1. Ca1 Ge1 Pt1 (P2<sub>1</sub>/c), Al replacing Ge, Al doping level: 25%: DFT (PBEsol) D(E) averaged from about 0.4 eV below to about 0.4 eV above E<sub>F</sub> 0.345 states/eV per atom